| Compound | Space group | System | Functional | Remark | Result |
|---|---|---|---|---|---|
| L12 Fe3Ge | - | -2% [111] uniaxial strain | r2SCAN meta-GGA | - | lowest optical phonon at the zone centre (negative if imaginary) 196.2 cm⁻¹ |
| LaZr3 | #187 | - | GGA-PBEsol | - | bulk modulus 71 GPa |
| TeN2 | #227 | - | DFT-LDA | - | density of states within about 0.2 eV of the Fermi level 0.413 states/eV per atom |
| InGaPAs | #160 | (0001) in-plane biaxial strain of -4.5%, no out-of-plane cell relaxation | r2SCAN meta-GGA | - | lowest optical phonon at the zone centre (negative if imaginary) 38.96 cm⁻¹ |
| CdGa2SnO6 | #164 | - | rVV10 | - | volume 13 Å³ per atom |
| HfGaZn | Imma | - | GGA-PBEsol | - | longitudinal speed of sound in a polycrystal 4.726 km/s; transverse speed of sound in a polycrystal 2.798 km/s; elastic Debye temperature 366.3 K |
| Ba2CrO4 | #139 | - | PBEsol+DMFT | - | largest lasting moment of a d shell in the paramagnet 1.892 μB; largest instantaneous moment of a d shell 2.335 μB; mass enhancement of the quasiparticles 3.551 |
| BeZn2S3 | #156 | at 1 GPa | TM | - | volume 17 Å³ per atom |
| antiperovskite Sr3PbO | Pm-3m | -1% biaxial strain in the (110) plane | vdW-DF2 | without LO-TO splitting | highest zone-center phonon frequency 243 cm⁻¹ |
| ScY3Ag2 | P4/mmm | on the lattice of LaY3Ag2 | r2SCAN meta-GGA | - | mean distance to the nearest neighbour 3.264 Å; mean distance from the Sc site to its 12 nearest neighbours 3.608 Å |
| SrPtGe3 | I4mm | +1.2% uniaxial strain along [001] | WC | - | density of states within about 0.2 eV of the Fermi level 0.328 states/eV per atom; energy relative to the unstrained cell 0.791 meV/atom; uniaxial stress, positive in tension 1.045 GPa |
| TiReSeTe3 | #156 | - | LDA (VWN) | doubtful | net magnetic moment 0.0 μB per atom |
| La2NiZn | #38 | +1.5% (001) biaxial strain | GGA-PBEsol | - | lowest optical phonon at the zone centre (negative if imaginary) 44.25 cm⁻¹ |
| CsMgBeBr5 | P1 | - | r2SCAN meta-GGA | - | volume 34 Å³ per atom |
| BaCa2I5Br | #8 | - | r2SCAN meta-GGA | doubtful | hole mass (harmonic mean over directions) 1.525 m_e |
| HfV2WN4 | #25 | - | HSE06 hybrid DFT | - | density of states within about 0.2 eV of the Fermi level 0.133 states/eV per atom |